Simulation summary

Calculations on Bi2 C1 Sb1 Sc5 in P4/mmm with DFT-r2SCAN yield a reflectance (λ = 450 nm) of 41 %, a reflectance (λ = 550 nm) of 40 %, a reflectance (λ = 633 nm) of 40 % and a reflectance (λ = 650 nm) of 40 %.
With r2SCAN+rVV10, we obtain for Ba1 Mg1 Sb2 in I4/mmm a reflectance (λ = 450 nm) of 33 %, a reflectance (λ = 550 nm) of 24 %, a reflectance (λ = 633 nm) of 18 % and a reflectance (λ = 650 nm) of 19 %.
Calculations on Sn3 Sr1 Zn1 in I4mm with DFT-r2SCAN yield a reflectance (λ = 450 nm) of 61 %, a reflectance (λ = 550 nm) of 60 %, a reflectance (λ = 633 nm) of 58 % and a reflectance (λ = 650 nm) of 57 %.
Calculations on antiperovskite Ni3ZnC with DFT-r2SCAN yield a reflectance (λ = 450 nm) of 40 %, a reflectance (λ = 550 nm) of 47 %, a reflectance (λ = 633 nm) of 50 % and a reflectance (λ = 650 nm) of 50 %.
With DFT-r2SCAN, we obtain for Hf1 Mo4 Sc1 in F-43m a reflectance (λ = 450 nm) of 62 %, a reflectance (λ = 550 nm) of 68 %, a reflectance (λ = 633 nm) of 65 % and a reflectance (λ = 650 nm) of 65 %.
With r2SCAN+rVV10, we obtain for Ga1 Sb1 Te2 in R-3m a reflectance (λ = 450 nm) of 79 %, a reflectance (λ = 550 nm) of 71 %, a reflectance (λ = 633 nm) of 78 % and a reflectance (λ = 650 nm) of 79 %.
Calculations on Sc5CoAu2 in Pbam with DFT-r2SCAN yield a reflectance (λ = 450 nm) of 46 %, a reflectance (λ = 550 nm) of 50 %, a reflectance (λ = 633 nm) of 52 % and a reflectance (λ = 650 nm) of 52 %.
Calculations on LuCuSi in P63/mmc with DFT-r2SCAN yield a reflectance (λ = 450 nm) of 36 %, a reflectance (λ = 550 nm) of 58 %, a reflectance (λ = 633 nm) of 65 % and a reflectance (λ = 650 nm) of 65 %.
Calculations on Ca1 In2 Mg2 in I4/mmm with DFT-r2SCAN yield a reflectance (λ = 450 nm) of 54 %, a reflectance (λ = 550 nm) of 56 %, a reflectance (λ = 633 nm) of 69 % and a reflectance (λ = 650 nm) of 70 %.
Calculations on Ti4Nb3Mo4 in C2/m with DFT-r2SCAN yield a reflectance (λ = 450 nm) of 55 %, a reflectance (λ = 550 nm) of 57 %, a reflectance (λ = 633 nm) of 61 % and a reflectance (λ = 650 nm) of 62 %.
With DFT-r2SCAN, we obtain for ordered LaRh2Ge0.5Si1.5 in P-4m2 a reflectance (λ = 450 nm) of 44 %, a reflectance (λ = 550 nm) of 42 %, a reflectance (λ = 633 nm) of 53 % and a reflectance (λ = 650 nm) of 54 %.
Calculations on Ga5 Rh1 Ti1 in P4/mmm with DFT-r2SCAN yield a reflectance (λ = 450 nm) of 48 %, a reflectance (λ = 550 nm) of 53 %, a reflectance (λ = 633 nm) of 50 % and a reflectance (λ = 650 nm) of 49 %.
Calculations on Co1 Pd1 Se4 in P2/m with r2SCAN+rVV10 yield a reflectance (λ = 450 nm) of 56 %, a reflectance (λ = 550 nm) of 57 %, a reflectance (λ = 633 nm) of 56 % and a reflectance (λ = 650 nm) of 57 %.
Calculations on CaRh2Al3 in Cmcm with DFT-r2SCAN yield a reflectance (λ = 450 nm) of 39 %, a reflectance (λ = 550 nm) of 54 %, a reflectance (λ = 633 nm) of 58 % and a reflectance (λ = 650 nm) of 58 %.
Calculations on Co1 Ni8 in I4/mmm with DFT-r2SCAN yield a reflectance (λ = 450 nm) of 70 %, a reflectance (λ = 550 nm) of 68 %, a reflectance (λ = 633 nm) of 69 % and a reflectance (λ = 650 nm) of 69 %.
With DFT-r2SCAN, we obtain for Pt1 Ru1 Ta2 in C2/m a reflectance (λ = 450 nm) of 51 %, a reflectance (λ = 550 nm) of 56 %, a reflectance (λ = 633 nm) of 57 % and a reflectance (λ = 650 nm) of 58 %.
With DFT-r2SCAN, we obtain for B2 Mo2 Ru5 Si1 in P4/mbm a reflectance (λ = 450 nm) of 54 %, a reflectance (λ = 550 nm) of 55 %, a reflectance (λ = 633 nm) of 59 % and a reflectance (λ = 650 nm) of 60 %.
With DFT-r2SCAN, we obtain for Eu1 Si1 in Cmcm a reflectance (λ = 450 nm) of 37 %, a reflectance (λ = 550 nm) of 39 %, a reflectance (λ = 633 nm) of 35 % and a reflectance (λ = 650 nm) of 35 %.
With DFT-r2SCAN, we obtain for Mg1 N1 Ti1 Y2 in P4/mmm a reflectance (λ = 450 nm) of 47 %, a reflectance (λ = 550 nm) of 45 %, a reflectance (λ = 633 nm) of 45 % and a reflectance (λ = 650 nm) of 45 %.
Calculations on B2 Ni3 V2 in Cmmm with DFT-r2SCAN yield a reflectance (λ = 450 nm) of 57 %, a reflectance (λ = 550 nm) of 57 %, a reflectance (λ = 633 nm) of 59 % and a reflectance (λ = 650 nm) of 59 %.
With DFT-r2SCAN, we obtain for Fe1 La3 Sn1 in Pm-3m a reflectance (λ = 450 nm) of 50 %, a reflectance (λ = 550 nm) of 52 %, a reflectance (λ = 633 nm) of 49 % and a reflectance (λ = 650 nm) of 49 %.
Calculations on Ir2 La3 in P-3m1 with DFT-r2SCAN yield a reflectance (λ = 450 nm) of 50 %, a reflectance (λ = 550 nm) of 47 %, a reflectance (λ = 633 nm) of 41 % and a reflectance (λ = 650 nm) of 39 %.
With DFT-r2SCAN, we obtain for Mg3IrPd2In3 in P-62m a reflectance (λ = 450 nm) of 49 %, a reflectance (λ = 550 nm) of 57 %, a reflectance (λ = 633 nm) of 67 % and a reflectance (λ = 650 nm) of 69 %.
With DFT-r2SCAN, we obtain for Ca1 Pt4 Zn4 in P42/nmc a reflectance (λ = 450 nm) of 51 %, a reflectance (λ = 550 nm) of 54 %, a reflectance (λ = 633 nm) of 54 % and a reflectance (λ = 650 nm) of 55 %.
Calculations on Cu6 Zn1 in R-3 with DFT-r2SCAN yield a reflectance (λ = 450 nm) of 63 %, a reflectance (λ = 550 nm) of 73 %, a reflectance (λ = 633 nm) of 84 % and a reflectance (λ = 650 nm) of 87 %.
With DFT-r2SCAN, we obtain for Hf2 Ti1 Zn1 in P4/mmm a reflectance (λ = 450 nm) of 50 %, a reflectance (λ = 550 nm) of 48 %, a reflectance (λ = 633 nm) of 48 % and a reflectance (λ = 650 nm) of 48 %.
Calculations on Ag1 La1 Y1 in Cmcm with DFT-r2SCAN yield a reflectance (λ = 450 nm) of 56 %, a reflectance (λ = 550 nm) of 56 %, a reflectance (λ = 633 nm) of 58 % and a reflectance (λ = 650 nm) of 58 %.
With DFT-r2SCAN, we obtain for Hf1 P1 Ta2 in Cmcm a reflectance (λ = 450 nm) of 49 %, a reflectance (λ = 550 nm) of 49 %, a reflectance (λ = 633 nm) of 53 % and a reflectance (λ = 650 nm) of 53 %.
Calculations on MgZr3O in Cmcm with DFT-r2SCAN yield a reflectance (λ = 450 nm) of 54 %, a reflectance (λ = 550 nm) of 54 %, a reflectance (λ = 633 nm) of 55 % and a reflectance (λ = 650 nm) of 55 %.
With DFT-r2SCAN, we obtain for Au4 Pd5 Ti1 in C2/m a reflectance (λ = 450 nm) of 59 %, a reflectance (λ = 550 nm) of 64 %, a reflectance (λ = 633 nm) of 69 % and a reflectance (λ = 650 nm) of 70 %.
Calculations on Ge3 Pt4 Sr2 Zn1 in P-4m2 with DFT-r2SCAN yield a reflectance (λ = 450 nm) of 49 %, a reflectance (λ = 550 nm) of 53 %, a reflectance (λ = 633 nm) of 59 % and a reflectance (λ = 650 nm) of 60 %.
Calculations on Pt3 Sc2 Y1 in P4/mmm with DFT-r2SCAN yield a reflectance (λ = 450 nm) of 31 %, a reflectance (λ = 550 nm) of 54 %, a reflectance (λ = 633 nm) of 59 % and a reflectance (λ = 650 nm) of 61 %.